Calculated properties

Within DFT (r2SCAN), Li2Pd3Zn in P4/mmm is found to have a volume of 13.3 Å³/atom.
Within HISS, AgCu2AlO4 in I-42m is found to have a calculated band gap of 3.25 eV.
Within DFT (PBEsol), TiAs in P63/mmc (at 2.5 GPa) is found to have a phonon-limited resistivity at 300 K of 30.1 μΩ cm.
Within DFT (r2SCAN), Cd4SnSiO8 in I-4 (fixed Zn4SnSiO8 cell) is found to have a lowest optical phonon at the zone centre (negative if imaginary) of 17.06 cm⁻¹.
Within BEEF-vdW, Ru3HgSiGe in I4/mmm is found to have a volume of 14.9 Å³/atom.
TaNbW2 in Imm2 was studied in DFT (LDA), where its density of states within about 0.2 eV of the Fermi level equals 0.636 states/eV per atom and its mean Fermi velocity equals 6.113 10⁵ m/s.
Within DFT (r2SCAN), Cs2K2Cd4As3P in Cm is found to have a hole mass (harmonic mean over directions) of 0.070 m_e, a highest zone-centre vibration of the computed cell of 273.5 cm⁻¹ and an energy of mixing from CsKCd2P2 and CsKCd2As2 in the P-3m1 structure of 2.064 meV/atom.
In2Ga2Al2Sb5As in P1 was studied in TASK, where its calculated band gap equals 1.06 eV.